Calculated properties

When BaF8Sr2V in #10 is calculated with r2SCAN+U, the shortest V–F distance is 2.11 Å, the shortest Sr–F distance is 2.41 Å and the shortest Ba–F distance is 2.57 Å. We ran r2SCAN+rVV10 on Ir2Te4Zn in #227 and found that its shortest Ir–Te distance is 2.66 Å and its shortest Zn–Te distance is 2.68 Å. When BaF6Ru in #2 is calculated with r²SCAN, the shortest Ru–F distance is 1.89 Å and the shortest Ba–F distance is 2.78 Å. We ran r²SCAN on Ge3Ir4SnSr2 in #115 and found that its shortest Ir–Ge distance is 2.51 Å, its shortest Ir–Sn distance is 2.60 Å and its shortest Sr–Ir distance is 3.30 Å.